First-principles data

We ran LDA on CsNa2SbSe3S (space group Cm) (remark: doubtful: it includes the strain energy of another functional's geometry) and found that its energy of mixing from CsNa2SbSe4 and CsNa2SbS4 in the I-42m structure is 0.563 meV/atom.
When Co2 Ge1 Ni2 Si1 (space group P4mm) (constrained to the Pd₂Ni₂GeSi lattice) is calculated with PBEsol+DMFT, the largest lasting moment of a d shell in the paramagnet is 0.748 μB, the largest instantaneous moment of a d shell is 1.535 μB and the mass enhancement of the quasiparticles is 2.415.